Computed values

gas-phase reaction B(SiCl3)Cl2 → BCl2 + SiCl3 / r²SCAN-D4//PBE0-D3(BJ) (remark: not checked against measurements) / bond dissociation energy at 298 K (as an enthalpy) 329.2 kJ/mol
Cu2O(100) with 5.6 bridging OH per nm² (a model of copper's native oxide), reaction O-H* + AlMe3 → O-AlMe2* + CH4 (AlMe3 = trimethylaluminium), 1.43 nm² cell, gas at 10 Pa / transition-state theory on optB88-vdW//r²SCAN+rVV10 (remark: not checked against measurements) / Arrhenius desorption energy E_des of the gaseous product, T = 250 °C 0.19 eV / base-10 logarithm of the product desorption rate constant in s⁻¹ at 250 °C 11.1
clean Au(111) surface, etch step CHF3(g) → CHF2 (on 1 Au) + F (on 2 Au) (CHF3 breaking its C-F bond), 1.16 nm² surface cell / transition-state theory on RPBE//r²SCAN+rVV10 (remark: not checked against measurements; a structure isn't fully relaxed) / log10 of the reaction rate per free site (s⁻¹) from the gas at 1 Torr and 25 °C -49.1 / log10 of the reaction rate per free site (s⁻¹) from the gas at 1 Torr and 250 °C -26.6 / log10 of the reaction rate per free site (s⁻¹) from the gas at 1 Torr and 600 °C -14.5
the reaction Ru(CH3)Cp(CO)2* + O* → Ru(CH3)(CO)2* + cyclo[CH(O)CHCHCHCH]* on Ru(0001) / optB88-vdW//rev-vdW-DF2 (remark: this method puts whole depositions too far uphill) / reaction energy relative to isolated adsorbed species, without coadsorbate interactions 0.57 eV
gas-phase reaction In(OEt)3 + H2S → In(OEt)2(SH) + EtOH / ωB97M-V//PBE0-D3(BJ) (remark: not checked against measurements) / reaction enthalpy at 298 K -61.1 kJ/mol / Gibbs free energy of reaction at 298 K and 1 bar -68 kJ/mol / Gibbs free energy of reaction at 500 K and 1 bar -74 kJ/mol / Gibbs free energy of reaction at 700 K and 1 bar -80 kJ/mol
wurtzite Al0.75Sc0.25N with La on 16.7% of the cation sites, (0001) film at +3% biaxial strain, one quasi-random Al28Sc12La8N48 cell, single domain / r²SCAN+rVV10 / e33^clamped-ion -0.46 C/m2 / e33^int 3.05 C/m2 / clamped-ion component C33 of the elastic tensor 313 GPa
monoclinic (P21/c) HfO2 with Ti on 9.38% of the cation sites, stress-free, one quasi-random Hf29Ti3O64 cell / r²SCAN (remark: not checked against measurements) / calculated band gap (counting any defect levels) 3.3 eV
gas-phase reaction RuCpH(CO)2 → RuH(CO)2 + Cp / PBE0-D3(BJ) (remark: not checked against measurements) / bond dissociation energy at 298 K (as an enthalpy) 442.8 kJ/mol / entropy of reaction at 298 K and 1 bar 214 J/(mol K)